Simulation summary

## vacancy-ordered double perovskite Cs<sub>2</sub>TiCl<sub>6</sub>, at 2 GPa
PBE results
remark: doubtful
hole effective mass (harmonic mean over directions): 1.812 m0

## CaNa2ZrS4 (Pc), on the lattice of CaCu2ZrS4
PBEsol results
mean NN distance: 2.442 angstrom
mean distance d<sub>avg</sub> of the 5 nearest atoms from the Na site: 2.502 angstrom